- rhombohedral ordered Mg₀.₄Zn₀.₆O (R3m, rhombohedral), -2.25% biaxial strain in the (11-20) plane: DFT (PBEsol) me* 0.23 m_e
- tetragonal PbHgS₂ (P4̄m2, tetragonal): DFT (PBEsol) me* 0.26 m_e
- tetragonal HfGeO₄ (I4̄m2, tetragonal): rSCAN me* 0.51 m_e
- hexagonal KGaSiO₄ (P6₃, hexagonal): DFT (PBEsol) me* 0.46 m_e
- monoclinic GeSi₂O₆ (C2, monoclinic), +0.8% biaxial strain in the (100) plane: DFT (PBEsol) me* 0.52 m_e
- orthorhombic AlBN₂ (Amm2, orthorhombic): GLLB-SC me* 0.48 m_e
- hexagonal ordered W₀.₅Mo₀.₅SSe (P6̄m2, hexagonal): PBE+D3(BJ) me* 0.63 m_e
- zinc-blende InP: RPBE me* 0.05 m_e; vs lab value: electron mass = 0.08 m_e (cubic)
- tetragonal Lu₂ScAlO₆ (P4/mmm, tetragonal): DFT (PBE) me* 0.48 m_e
- rhombohedral InAlMgO₄ (R3m, rhombohedral), +4.5% shear strain between [11-20] and [0001]: r2SCAN+D3(BJ)-ATM me* 0.32 m_e
- open-framework Si (Si24): GFN1-xTB (tight binding) me* 0.41 m_e; vs lab value: Si (phase not stated): electron mass = 0.19 m_e (lowest value of the anisotropic mass)
- monoclinic Li₂H₂SeO₅ (P2₁, monoclinic), -1.6% uniaxial strain along [001]: DFT (PBEsol) me* 0.76 m_e
- tetragonal ordered SrHf₀.₅Ti₀.₅O₃ (I4/m, tetragonal), +3.6% biaxial strain in the (001) plane: DFT (PBE) me* 0.76 m_e
- trigonal TiO₂ (P3₂21, trigonal), +1.6% uniaxial strain along [1-100]: GFN1-xTB (tight binding) me* 1.99 m_e; vs lab value: unstrained TiO2 (anatase, I41/amd): electron mass = 1 m_e (single crystal)
- monoclinic YAlN₂ (C2/m, monoclinic): DFT (r2SCAN) me* 0.44 m_e
- alpha-Si₃N₄: DFT (r2SCAN) me* 0.69 m_e; vs lab value: Si3N4 (amorphous): electron mass = 0.5 m_e (film, approximate value)
- defect chalcopyrite HgGa2Se4 (I-4), +1% biaxial strain in the (001) plane: DFT (r2SCAN) me* 0.14 m_e
- orthorhombic As₃N₅ (Imm2, orthorhombic): r2SCAN+rVV10 me* 0.25 m_e
- Zn4SeTe3 (P-4m2): DFT (PBEsol) me* 0.08 m_e
- orthorhombic ordered Hf₀.₇₅Zr₀.₂₅O₂ (Cmmm, orthorhombic), at 5 GPa: optB88-vdW me* 0.97 m_e
- cubic ordered NaTa₀.₅Nb₀.₅O₃ (Fm3̄m, cubic): DFT (PBE) (remark: doubtful) me* 0.41 m_e
- LaScNb2O8 (I-4), +3% uniaxial strain along [001]: mBJ me* 3.94 m_e
- cubic CsI (Fm3̄m, cubic): DFT (PBE) me* 0.34 m_e; vs lab value: CsI (CsCl type, Pm-3m): electron mass = 0.42 m_e (band mass, not polaron mass)
- monoclinic ordered Sn₀.₂Ge₀.₁Si₀.₇ (Cm, monoclinic), -2% biaxial strain in the (010) plane: DFT (PBEsol) (remark: doubtful: the gap is so narrow that the bands may be inverted) me* 0.29 m_e